First-principles data

surface reaction OH(ads) → H(ads) + O(ads) on Mo(321) by r2SCAN+rVV10//rev-vdW-DF2 (remark: not checked against measurements) => reaction energy for separately adsorbed reactants and products -0.85 eV
gaseous RuI4, name: ruthenium tetraiodide by PBE0-D3(BJ)//ωB97X-D3(BJ) (remark: not checked against measurements; a ground state's spin is unsure) => adiabatic electron affinity (EA_a) 3.70 eV
surface reaction CH$_3$C(CH$_3$)NCHCH_ads → CH$_3$CCH$_3$_ads + CHCHN_ads on NiSi$_2$(111), Si termination by harmonic transition-state theory on rev-vdW-DF2 (remark: this method missed its lab check on barriers) => log10(k$_f$/s⁻¹) at 200 °C 7.5, log10(k$_f$/s⁻¹) at 300 °C 8.7, log10(k$_f$/s⁻¹) at 400 °C 9.5, log10(k$_{rev}$/s⁻¹) at 300 °C, per site at unit coverages 10.6
amorphous phase of Si$_4$O$_5$N$_2$, reaction Si-N + H2O → Si-OH + H-N of one molecule with one Si-N bond, attack at Si bearing 2 O and 2 N, one 1.73 Å bond chosen as representative, leaving N attached to 3 Si with its other bonds 107° and 129° from it by transition-state theory on r2SCAN+rVV10 (remark: not checked against measurements; a learned potential made the glass; other bonds change too; the attacked bond doesn't fully break; no tunnelling or back reaction) => decadic logarithm of the rate in s⁻¹, normalised per bond, with the dissolved molecules in equilibrium with 1 bar of gas at 400 °C -4.4, decadic logarithm of the rate in s⁻¹, normalised per bond, with the dissolved molecules in equilibrium with 1 bar of gas at 900 °C -0.3
Si0.5Ge0.5(100)-(2×1), with one Cl on each dimer atom, etch step (*Ge)(*Si)GeCl2 + Cl2(g) → (*Si)GeCl3 + *GeCl (Cl2 breaking the Ge-Ge back bond; once the site has reacted with 1 Cl2), at the Ge that starts bonded to Cl at 2.18, Cl at 2.27, Si at 2.44 and Ge at 2.52 Å, whose 2.52 Å bond breaks, 1.22 nm² cell by RPBE//r2SCAN+rVV10 (remark: r2SCAN+rVV10 missed its lab check on barriers; a lower path may exist; includes the strain of a crowded layer; one random arrangement of the alloy) => activation energy from the adsorbed state 0.84 eV, saddle-point energy relative to the separated-reactant asymptote 1.32 eV, ΔE‡_rev 1.87 eV, overall activation energy (maximum energy increase from any state to any subsequent state) 1.32 eV
hydroxylated low-cristobalite SiO$_2$(101) with 4.9 non-geminal silanols per nm², etch step (*O)3SiH + H2O(g) → (*O)2SiH(OH) + *OH (H2O breaking the Si-O back bond), A = 1.63 nm² per surface cell by transition-state theory on RPBE//r2SCAN+rVV10 (remark: r2SCAN+rVV10 missed its lab check on barriers) => log10(rate/s⁻¹) per free site, from the gas at 1 Torr and 25 °C -23.6, log10(rate/s⁻¹) per free site, from the gas at 1 Torr and 250 °C -12.6, log10(rate/s⁻¹) per free site, from the gas at 1 Torr and 600 °C -6.6, log10 k$_{ads}$→TS (s⁻¹) at 25 °C, adsorbed state as reactant -18.4, log10 k$_{ads}$→TS (s⁻¹) at 250 °C, adsorbed state as reactant -5.3, log10 k$_{ads}$→TS (s⁻¹) at 600 °C, adsorbed state as reactant 1.6
hydrolysis of the Y–O bond in the Y$_2$O$_3$ cluster model Y(OH)$_2$(H$_2$O)-OY(OH)$_2$(H$_2$O) by H2O in aqueous solution, pure-water hydrolysis, 3 explicit water molecules added by ωB97M-V/C-PCM//B3LYP-D4 (remark: this method missed its lab check; in ωB97M-V/SMD it lies below a neighboring minimum, so is no barrier from that side; includes the metal's uptake of water; the metal may hold too few waters; forms with a further bridge, which can be much lower, were left out) => ΔG‡ (Y–O cleavage, 25 °C, vs. separated reactants) -30.9 kJ mol⁻¹
substrate-free Hf$_{0.5}$Zr$_{0.5}$O$_2$ film with a thickness of 6 cation layers, cut parallel to the (010) plane of the polar Pca21 crystal, P along c, Hf and Zr ordered on alternate planes, F substituted for 2 O per 27 Å² on each face, 2 F per O removed by PBEsol on r2SCAN+rVV10 geometries (remark: not checked against measurements; it may have no barrier to the lower form; only metastable) => surface energy σ (mean of both faces, relative to the crystal and free HF and H2O at 0 K) -0.98 J/m², relative energy (references: monoclinic P21/c bulk, free HF and free H$_2$O, 0 K) -217.0 meV per cation, energy of the exchange reaction between the bare film and HF, evolving H$_2$O, per O replaced by 2 F (negative if exothermic) -2.313 eV, vacuum-level difference ΔE$_{vac}$ between the two sides (absolute value) 0.01 eV
SiH2(NMe2)2 adsorbed on Ru(0001), with a quarter layer of O in hcp hollows (2×2), coverage 0.99 per nm², reacted: split into SiC4H12N2 (on O and Ru) and 2 × H (on Ru), 2 Si-H bonds opened by rev-vdW-DF2 (remark: not checked against measurements; other products may be lower) => E$_{ads}$ for reactive adsorption from the gas phase (negative if exothermic) -3.09 eV
hexagonal La2O3 [P-3m1], vanadium (V, which isn't a vacancy) on La's site by HSE06 => minimum V–O interatomic distance in charge state -1 2.04 Å, V dopant offset from the lattice site at q = -1 0.11 Å, minimum V–O interatomic distance in charge state -2 2.08 Å, V dopant offset from the lattice site at q = -2 1.08 Å, minimum V–O interatomic distance in charge state -3 2.07 Å, V dopant offset from the lattice site at q = -3 1.08 Å
the reaction Al(Me-amd)(C2H5)2* → Al(C2H5)2* + Me-amd* on Al/Rh-terminated RhAl(110), Me-amd: N,N'-dimethylacetamidinate by RPBE//rev-vdW-DF2 (remark: this method puts whole depositions too far uphill) => reaction energy for separately adsorbed reactants and products -0.25 eV
m-zirconia, nearest-neighbor v$_{O}$–v$_{Zr}$ pair, charge -1, spin 1/2, on the O site with 3 Zr at a mean 2.09 Å, about C1 symmetry, nucleus: Zr with 7 O at 2.02 to 2.29 Å, 2.15 Å from the atom with the most spin by DD-PBE0 on HSE06 geometries (remark: this charge is never the stable one; the isotropic part is numerically unsure by about 3 MHz; the isotropic part lacks core polarization) => ⁹¹Zr Fermi contact term A$_{iso}$ 12.4 MHz
removal of C2H4 from gaseous AlCl3(C2H4) to leave AlCl3 by PBE0-D3(BJ)//ωB97X-D3(BJ) (remark: not checked against measurements) => bond dissociation energy at 0 K 0.61 eV
polar dissociation of an isolated GeH$_3$F molecule to GeH$_3$⁺ and F⁻ by electron impact by B2GP-PLYP-D3(BJ)//ωB97X-D3(BJ) (remark: not checked against measurements) => 0 K thermochemical limit for the reaction 9.90 eV
cobalt disilicide [Fm$\bar{3}$m, cubic], fluorite-type structure, under a constant hydrostatic pressure of 4 GPa, in shear on (001) along [110], other stresses relaxed, stress and strain counted from the hydrostatic state by r2SCAN (remark: the structure may change to another form before the highest stress; past the first instability in r2SCAN) => ΔV/V$_0$ at shear strain γ = 28% 2.2 %, ΔV/V$_0$ at shear strain γ = 31.5% 2.9 %, ΔV/V$_0$ at shear strain γ = 35% 3.8 %, ΔV/V$_0$ at shear strain γ = 38.5% 4.8 %, ΔV/V$_0$ at shear strain γ = 42% 5.7 %
gas-phase reaction Ga(OAc)3 → Ga(OAc)2 + OAc by r2SCAN-D4//PBE0-D3(BJ) (remark: not checked against measurements) => DH_298 (bond dissociation enthalpy) 412.6 kJ mol⁻¹